Computed values

We ran r²SCAN+rVV10 on Ti$_{3}$Se$_{2}$ [I4/mmm, #139] (with the lattice vectors of Hf$_{3}$Se$_{2}$) and found that its lowest optical phonon frequency at Γ (imaginary shown as negative) is 68.38 cm-1.